Calculated properties

compound & symmetry & case & method & EA [eV] \\
\hline
orthorhombic MgGeN2 & Pna21 & (100) face, 5.5-Å-thick slab & HSE03 & 3.10 \\